| Formula | Symmetry | System | Method | Remark | Result |
|---|---|---|---|---|---|
| non-crystalline In-Zn oxide of metal composition In:Zn = 1:5 | - | Zn atom (bonded to 5 O; to 4 O without the defect; 2.36 Å from the defect) at interstitial H (charge -1; as a hydroxyl; nearest metals Zn at 2.4 Å, Zn at 2.4 Å, Zn at 2.6 Å, Zn at 2.8 Å and In at 2.9 Å) | HSE06 on r²SCAN geometries | such values missed their lab check; a learned potential made the glass; it may ionize in a larger cell; metals trap two of the electrons, and in HSE06 such forms are almost never as stable as charge +1 | QCC C_Q for Zn-67 -9.5 MHz |
| hydrogen interstitial near the heterointerface of an amorphous La2O3 film on amorphous SiO2 | - | 4.0 Å into the amorphous La2O3 from interface 1, bonded to 1 O at charge +2, bonded to 2 La at charge -1 | HISS | one site in one model; the H stays a proton, with its electrons on the stack's own atoms; a charge may be bound only by the small cell; its depth differs with its charge; the same calculation in HSE06 missed its lab check | U_eff (q = 0) -1.80 eV |
| ZrSiO4 | I41/amd | N on O's site next to N on O's site, charge 0, atom: Zr with 2 N at 2.07 to 2.24 Å and 6 O at 2.10 to 2.41 Å, 2.1 Å from the defect | r²SCAN ΔSCF | such values missed their lab check, which had only other elements | Zr 3d core-level shift relative to the perfect crystal -1.08 eV; initial-state component of the zirconium 3d XPS chemical shift, referenced to the defect-free host -0.92 eV; core-hole screening component of the zirconium 3d XPS chemical shift vs. the defect-free crystal -0.16 eV |
| reactant-side complex in the gas-phase protolytic ligand exchange MoBr4 + CH3CH(CH3)OH → Mo(CH3CH(CH3)O)Br3 + HBr | - | triplet | ωB97X-D3(BJ) | - | H–Br distance (bond formed in the reaction) 2.72 angstrom; H–Br Mayer BO (bond made in the reaction) 0.00 |
| pristine Cu2O(111) | - | surface O atom (bonded to Cu, and to C and Al of the adsorbate; 0.7 Å above the adsorbate-free surface's top heavy atom) beside reacted AlMe3 (split into CH3Al (on O), CH3 (on O) and CH3CuO (with CuO from the slab, with no bond to the surface)), coverage 0.81 per nm² | HSE06 ΔSCF on r²SCAN+rVV10 geometries | its lab check passed, but had no case like this; another termination may be more stable; the surface is metastable, as it has a lower form; includes a rearrangement of the slab; other products may be lower | O 1s BE (vs. E_vac of the adsorbate-free surface, one-point calibration to experiment) 536.85 eV; O 1s binding energy shift relative to the substrate peak 1.18 eV |
| clean silver (111) surface | - | reaction W(CO)6 → W(CO)5* + CO* (dissociative adsorption), 1.15 nm² cell | RPBE//r²SCAN+rVV10 | not checked against measurements | reactant adsorption energy (negative if bound) 0.36 eV; energy of the product relative to the separated reactants 1.61 eV; reaction energy at the most stable site found, from separated reactants to product 1.38 eV |
| α-cristobalite SiO2(101) with 4.9 single silanols per nm² | - | gain peak (mostly the antisymmetric deformation of CH3 bonded to Si; the higher in wavenumber of 2 such) in the infrared difference spectrum (after less before, reacting groups only, field normal to the surface, 20 cm-1 line width) of the step O-H* + SiMe3(NMe2) → O-SiMe3* + HNMe2, 1.6 nm² cell | r²SCAN+rVV10 | not checked against measurements; the product may have lower forms | IR intensity gain per cell, expressed as a single line of equal peak height 5.8 km/mol |
| hexagonal gallium(III) nitride | - | Fe dopant on a Ga site adjacent to a Mg dopant on a Ga site (FeGa–MgGa), charge 0, spin 2, about Cs symmetry, nucleus: Fe with 4 N at 1.85 to 1.93 Å, part of the defect and with the most spin | HSE06 | - | N↑ − N↓ in the atom's Voronoi cell 3.747 electrons; local s-channel spin population (PAW-sphere projection) 0.019 electrons; p-projected spin magnetization within the atom's PAW sphere 0.072 electrons; d-projected spin magnetization within the atom's PAW sphere 3.575 electrons |
| aqueous acid attack by H3O⁺ on cluster-modeled MoO3 (MoO2(OH)-OMoO2OH) with hydrolytic Mo-O bond rupture | - | 3 further explicit waters, etchant at 1 mol/L, hydrolysis | ωB97M-V/SMD//B3LYP-D4 | this method missed its lab check; the change with temperature is unreliable; the metal has fewer neighbors than in many solids, so may react far more easily than its film; the metal may hold too few waters; ωB97M-V's barriers on metals are below measured ones; forms with a further bridge, which can be much lower, were left out | Gibbs free energy barrier at 80 °C (largest rise from the reactants or any preceding minimum) 60.1 kJ mol⁻¹; log10 of the pseudo-first-order Eyring rate constant per bond in s⁻¹ at 80 °C and 1 mol/L etchant 4.0; Gibbs free energy barrier at 160 °C (largest rise from the reactants or any preceding minimum) 77.2 kJ mol⁻¹; log10 of the pseudo-first-order Eyring rate constant per bond in s⁻¹ at 160 °C and 1 mol/L etchant 3.6 |
| H_i at the Si3N4/GaN interface for both polarities of GaN | - | 2.5 Å into the GaN from interface 2, the N face, (000-1), of GaN against Si3N4, bonded to 1 N at charge +1, bonded to 2 Ga at charge -1, Fermi level at the VBM of GaN, against H2 molecules | HSE06 | one site in one model; not checked against measurements | formation energy of the defect with charge q = +1 -1.70 eV; formation energy of the defect with charge q = -1 4.47 eV |
| amorphous Ga-Zn oxide (Ga:Zn = 1:5) | - | Ga atom (bonded to 4 O; 2.92 Å from the defect) at interstitial H (charge -1; as a hydroxyl; nearest metals Zn at 2.3 Å, Zn at 2.3 Å, Zn at 2.4 Å, Zn at 2.6 Å and Zn at 2.9 Å) | r²SCAN | such values missed their lab check; a learned potential made the glass; it may ionize in a larger cell; metals trap two of the electrons, and in HSE06 such forms are almost never as stable as charge +1; includes a lasting rearrangement of the glass | gallium-71 quadrupolar coupling C_Q 13.5 MHz; electric field gradient asymmetry parameter 0.32 |
| HfS2:Cl (space group P-3m1) with Cl substituting 5.56% of S, [Cl_S] = 1.7×10²¹ cm⁻³ | - | bulk layered crystal, periodic array of neutral dopants, at the undoped r2SCAN+rVV10 lattice, site symmetry 3m | r²SCAN+rVV10 | not checked against measurements | average bond length around Cl 2.681 angstrom; Cl off-center displacement 0.01 angstrom; average nearest-neighbor distance of the replaced atom in the undoped crystal 2.539 angstrom |
| regular O atom near the interface of SiO2 on 4H-SiC(1-100) | - | 2.0 Å into the amorphous SiO2 from interface 1, total charge +1, reaction: among the atoms of H in a bond of the channel, a step that breaks C-H and forms O-H | HISS | one path at one site in one model; a more direct path may be much lower; the products have a lower arrangement; not checked against measurements | backward barrier 1.61 eV |
| CH3CH2I* dissociation to CH2CH2I* and H* on the Ir(111) surface at a Cp precoverage of 1.9 nm⁻² | - | 1.61 nm² cell | optB88-vdW//rev-vdW-DF2 | not checked against measurements; the layer has a lower arrangement that the search missed | reaction energy relative to isolated adsorbed species, without coadsorbate interactions -0.10 eV |
| bare TiSi2 (001) substrate (C54 phase) | - | S atom (bonded to 2 Si and Ti of the surface) of reacted SF4 (split into S (on Si and Ti), 3 × F (on Ti) and F (on Si and Ti)), coverage 0.64 per nm² | r²SCAN ΔSCF on r²SCAN+rVV10 geometries | not checked against measurements; the thin slab distorts; the surface is metastable, as it has a lower form; other products may be lower | E_B(S 2p3/2) + Φ(adsorbate-free surface) − E_B(S 2p3/2 of S bonded to 4 F in gas-phase SF4) -11.50 eV; S 2p3/2 binding-energy shift excluding final-state relaxation, with the pre-adsorption surface work function added (reference: S bonded to 4 F in gas-phase SF4) -7.03 eV; final-state (FS) term of the S 2p3/2 CLS (ref. S bound to 4 F in SF4 gas, adsorbate-free surface WF added) -4.47 eV |
| a shorted capacitor of polar (Pca21) HfO2 (001) between Ni-ended NiSi2(001) electrodes | - | 8 cation planes thick, fluorite-type NiSi2 strained to fit the film, abrupt single-domain model, polarization counted from cubic fluorite | PBEsol with a finer k-mesh on r²SCAN+rVV10 geometries | the same calculation in r2SCAN+rVV10 missed its lab check; the electrode is strained by up to 6.7%; includes any change in the interface's bonding | Δφ_Bn on switching P from pointing toward the electrode to pointing away from it -0.47 eV |
| zinc-blende GaAs | F-43m | Si on As's site next to a vacancy of Ga, charge -1, spin 1/2, about Cs symmetry, nucleus: As with 4 Ga at 2.45 to 2.47 Å, 4.0 Å from the atom with the most spin | DD-PBE0 on HSE06 geometries | this charge is never the stable one; the isotropic part lacks core polarization | ⁷⁵As isotropic hfcc 32.5 MHz; axial hyperfine interaction parameter b for ⁷⁵As (where A∥ = a + 2b) 15.0 MHz |
| first transition state in the aqueous cleavage of the Si-O bond of Si(OSiH3)2(O⁻)-OSiH3 (a cluster model of SiO2 in an alkali) by H3PO4 | - | 3 further explicit waters, etchant at 1 mol/L, associative path; at this point: Si-O forms | B3LYP-D4/C-PCM | - | Si–O distance to the leaving group 1.642 angstrom; magnitude of the unstable-mode frequency 103 1/cm; d(Si–O) of the forming bond 2.291 angstrom; entering group–reaction centre–leaving group angle 80 ° |
| zinc blende indium(III) phosphide | F-43m | Rh dopant on an In site (RhIn), net spin 2 μB at charge 0 and 3 μB at charge -1 | r²SCAN | the spin is unsure; such energies were too low in their lab check | E_em for electron capture at q = 0 (vertical, if radiative) 0.19 eV; vertical photoionization energy for electron emission from charge state -1 0.48 eV; photon energy of vertical emission on hole capture at charge -1, if radiative 0.54 eV; vertical optical ionization energy, hole to the valence band, initial charge state 0 0.84 eV |
| model structure 4 for the SiO2-on-Si(001) system | - | Si atom (bonded to 1 F at 1.57 Å and 3 O at 1.62 to 1.64 Å; bonded to the added F; 3.8 Å into the amorphous SiO2 from the interface) at a Si dangling bond (backed by three O) with added F (charge 0; 4.0 Å into the amorphous SiO2 from the interface) in a stack | r²SCAN ΔSCF on HSE06 geometries | atoms' shifts narrowly missed their lab check; one small model of the interface; the frozen core made Si's shifts 12% too large in test molecules | Si 2p binding energy shift with respect to the same atom without the defect 0.92 eV |
| bare TiN(100) surface | - | one impact of a neutral 15 eV Ar atom, incident along the normal, on a line that passes 1.08 Å from N at the top and 1.12 Å from Ti 0.2 Å below the top, slab at 0 K, depths below the host's highest atom, negative above it | r²SCAN molecular dynamics | one trajectory, not a mean | substrate kinetic energy E_k at 182.2 fs 4.74 eV |
| isolated Mg adatom at the B-type step (triangular microfacet) on Hf(0001) | - | - | RPBE | the same calculation in r2SCAN+rVV10 missed its lab check on metal adatoms; the program warned about an electronic state | adatom adsorption energy at the lower step edge, referenced to the isolated atom (negative if bound) -1.874 eV |
| isolated Ru adatom on Ta(110) whose top layer contains Mg at a fraction of 1/4 | - | - | r²SCAN+rVV10 | the adatom is metastable, as it's lower once it enters or rearranges the surface; the added element's arrangement is assumed | exchange-reaction energy with a surface atom -1.679 eV |
| amorphous In-Ga-Zn-O (In:Ga:Zn = 2:1:3) | - | In atom (bonded to 5 O at 2.11 to 2.32 Å), defect-free, quenched sample 6 | r²SCAN | such values missed their lab check, which had only other elements; a learned potential made the glass | ¹¹⁵In quadrupolar coupling constant C_Q 196 MHz; electric field gradient asymmetry parameter 0.84 |